Calculated properties

LDA predicts that a two-dimensional crystal of MoReTe4 (+0.8% uniaxial strain along the shortest lattice vector) has a density of states within about 0.2 eV of the Fermi energy of 0.354 states/eV per atom.